First-principles data

amorphous Ga-Zn oxide (Ga:Zn = 5:1), O atom (bonded to 2 Ga and 1 Zn at 1.84 to 2.07 Å), defect-free, quenched sample 7 by r2SCAN with semicore states (remark: such values missed their lab check; a learned potential made the glass) → ¹⁷O NMR quadrupolar coupling parameter C_Q -5.13 MHz